Simulation summary

Formula	Space group	System	Method	Remark	Result
Cr3VSe5S	P1	-	HSE06 hybrid DFT	-	net magnetic moment μ 1.10 μB/atom
InSc2Se	R3m	-	r2SCAN meta-GGA	-	average volume per atom 22.6 Å3/atom
CdZr2	P63/mmc	-	MACE-MPA-0 (machine-learned potential)	-	minimum optical phonon frequency ω_min at the Γ point (imaginary modes negative) 45.01 1/cm
WTiGe4	F222	-	PBEsol+DMFT	-	largest persistent d-electron local moment in the paramagnet 0.068 Bohr magnetons; largest instantaneous d-shell magnetic moment 1.634 Bohr magnetons; ratio of the quasiparticle effective mass to the band mass 1.066
Cs4SeTe	P4/mmm	-	PET-MAD-S 1.6 (machine-learned potential)	-	minimum optical phonon frequency ω_min at the Γ point (imaginary modes negative) 30.85 1/cm
NbAs2	C2/m	+1.5% biaxial strain in the (001) plane, other dimensions held	optB86b-vdW	-	E_strain 7.942 meV/atom; average in-plane stress (tensile positive) 4.555 GPa
AlGa2N3	I-4m2	+0.8% strain applied along the [110] axis	WC	-	E_strain 0.386 meV/atom; σ_uniaxial (tensile > 0) 1.400 GPa
Fe3MgSn2	P6/mmm	-	HSE06 hybrid DFT	doubtful	arithmetic mean of the Voigt and Reuss shear moduli 43.92 GPa; Young's modulus (Voigt–Reuss–Hill average) 109.3 GPa; elastic tensor component C11 136.9 GPa; elastic tensor component C12 43.41 GPa; elastic tensor component C13 22.76 GPa; elastic tensor component C33 192.7 GPa
palladium dioxide	P63mc	+1.5% biaxial strain in (0001), no Poisson relaxation	r²SCAN+D3(BJ)	-	mean nearest-neighbor separation 2.024 Å; shortest bond length from Pd to its first coordination sphere 2.024 Å; longest Pd–neighbour distance in the first coordination sphere 2.024 Å
Sn2Zn2AsSb3	C2	-	DFT (PBEsol)	-	average volume per atom 29.4 Å3/atom
NbTa2Mo	F-43m	-	rSCAN	-	D(E) averaged from about 0.2 eV below to about 0.2 eV above EF 1.063 states/eV per atom; mean Fermi speed 6.006 10⁵ m/s
Al2NiRh	Cmmm	-	HSE03	doubtful: it relaxed to a cell whose proportions differ from the given one's by over 8%	average volume per atom 12.6 Å3/atom